| Formula | Space group | Case | Functional | Remark | Result |
|---|---|---|---|---|---|
| LaMgGa4 | P6/mmm, hexagonal | - | PBEsol | doubtful | density of states within about 0.2 eV of the Fermi energy 0.401 states/eV per atom |
| TaSiAs | P3112, trigonal | - | PBEsol | doubtful: the average over energy may be far from the value at the Fermi level itself, and can even change the other way | density of states within about 0.2 eV of the Fermi energy 0.437 states/eV per atom |
| CoCuIn | I4mm, tetragonal | P = 8 GPa | r2SCAN | - | density of states within about 0.2 eV of the Fermi energy 0.474 states/eV per atom; mean carrier speed at the Fermi energy 3.992 10⁵ m/s |
| Y2Nb2CSi2 | C2/m | - | r2SCAN | - | density of states within about 0.2 eV of the Fermi energy 0.572 states/eV per atom |
| TaSi3C2Ge2 | P-4m2 | - | mTASK | - | density of states within about 0.2 eV of the Fermi energy 0.298 states/eV per atom |
| CrIrGa | P3m1, trigonal | - | PBEsol | doubtful | density of states within about 0.2 eV of the Fermi energy 0.658 states/eV per atom; DOS spin polarization near E_F 73.23 %; Hill-averaged shear modulus G_H 65.80 GPa; Young's modulus E in the Hill approximation 178.6 GPa; C11 312.2 GPa; C12 187.4 GPa |
| PdV2Se6 | C2/m | - | LDA | - | density of states within about 0.2 eV of the Fermi energy 0.694 states/eV per atom |
| TiPtSe3Te | Cm, monoclinic | P = 1.5 GPa | HSE06 | - | density of states within about 0.2 eV of the Fermi energy 0.071 states/eV per atom |
| RuNb2Cr2N5 | Imm2, orthorhombic | - | PBEsol | - | density of states within about 0.2 eV of the Fermi energy 0.340 states/eV per atom; DOS spin polarization near E_F -8.58 %; largest on-site spin moment 2.111 Bohr magnetons |
| Hf2Nb2B3 | C2/m, monoclinic | +2% (001) biaxial strain, out-of-plane dimension fixed | PBEsol | - | density of states within about 0.2 eV of the Fermi energy 0.480 states/eV per atom; strain energy E_s 13.04 meV/atom; average in-plane stress (tensile positive) 7.422 GPa |
| Hf3C2 | P4/mbm | on the lattice of Hf3B2 | MS1 | - | density of states within about 0.2 eV of the Fermi energy 0.718 states/eV per atom |
| In5SbAs4 | I4/mmm, tetragonal | P = 2 GPa | r2SCAN-L | - | density of states within about 0.2 eV of the Fermi energy 0.524 states/eV per atom |
| WMo3VC5 | Amm2, orthorhombic | +2% axial strain along [001] at fixed cross-section | PBEsol | - | density of states within about 0.2 eV of the Fermi energy 0.388 states/eV per atom; strain energy E_s 6.575 meV/atom; axial stress under uniaxial loading (tensile positive) 11.65 GPa |
| Mn2AlIn | P4/mmm | - | PBEsol | - | density of states within about 0.2 eV of the Fermi energy 0.893 states/eV per atom; mean carrier speed at the Fermi energy 2.994 10⁵ m/s; DOS spin polarization near E_F -41.99 %; largest on-site spin moment 2.553 Bohr magnetons; orbital magnetic moment of the most magnetic element 0.047 Bohr magnetons |
| MoMn3Se4 | P-43m, cubic | - | rSCAN | doubtful | density of states within about 0.2 eV of the Fermi energy 0.612 states/eV per atom; DOS spin polarization near E_F -100 %; largest on-site spin moment 4.061 Bohr magnetons |
| VBiO3 | Pm-3m | - | LDA | not the ground state | density of states within about 0.2 eV of the Fermi energy 0.547 states/eV per atom; largest on-site spin moment 0.000 Bohr magnetons |
| Ta5WMn4 | P4/mmm | at 6 GPa | rMS-RPBEl | - | density of states within about 0.2 eV of the Fermi energy 0.489 states/eV per atom |
| VSiP | P4/nmm | on the lattice of TaSiP | r2SCAN | - | density of states within about 0.2 eV of the Fermi energy 0.249 states/eV per atom; Hill-averaged shear modulus G_H 83.54 GPa; Young's modulus E in the Hill approximation 192.4 GPa; C11 244.3 GPa; C12 32.38 GPa; C13 12.75 GPa |
| MoReSe4 | P-6m2, hexagonal | - | rev-vdW-DF2 | - | density of states within about 0.2 eV of the Fermi energy 0.593 states/eV per atom; DOS spin polarization near E_F 9.53 %; largest on-site spin moment 0.280 Bohr magnetons |
| LiIr2AuO6 | R3 | - | LAK | - | density of states within about 0.2 eV of the Fermi energy 0.620 states/eV per atom |
| Li3Ge | Fm-3m, cubic | - | PBEsol | - | density of states within about 0.2 eV of the Fermi energy 0.326 states/eV per atom; mean carrier speed at the Fermi energy 7.668 10⁵ m/s; Hill-averaged shear modulus G_H 25.46 GPa; Young's modulus E in the Hill approximation 61.38 GPa; C11 48.16 GPa; C12 28.03 GPa |
| CaYSeS | P4mm, tetragonal | - | HSE06 | - | density of states within about 0.2 eV of the Fermi energy 0.251 states/eV per atom |
| V6MoFe | Pm-3, cubic | - | LAK | - | density of states within about 0.2 eV of the Fermi energy 0.976 states/eV per atom |
| NbSnPtSe6 | R3, rhombohedral | P = 1 GPa | r2SCAN+D3(BJ) | - | density of states within about 0.2 eV of the Fermi energy 0.388 states/eV per atom |